A (100) surface slab of TiSrN2 (approximately 10 Å thick, with Hf on the outermost Ti sites) was studied in HISS+SOC, where its computed E_g^dir equals 2.501 eV. Within MS1, the (100) facet of SnGe4Si in I-4m2, No. 119 (4.1 Å thick hydrogen-passivated film) is found to have a computed E_g^dir of 1.780 eV. Within DFT-HSE06, the (110) surface of GaNbO4 in Pnc2 (8.5 Å film) is found to have a computed E_g^dir of 4.732 eV. Hf3Ti2S10 in C2/m was studied in HISS, where its computed E_g^dir equals 1.641 eV. The (110) surface of KInSe in Cmcm (11.8 Å film) was studied in r2SCAN+D3(BJ), where its computed E_g^dir equals 0.390 eV. Within DFT-HSE06, the (10-10) facet of InCsBr3 in R-3, No. 148 (4.7 Å thick) is found to have a computed E_g^dir of 2.670 eV. CsHgBrI2 in P21/m was studied in DFT-r2SCAN, where its computed E_g^dir equals 2.479 eV. Within HISS, SnCa2Te3 in Immm, No. 71 is found to have a computed E_g^dir of 1.763 eV and a hole effective mass (harmonic mean over directions) of 0.288 m0.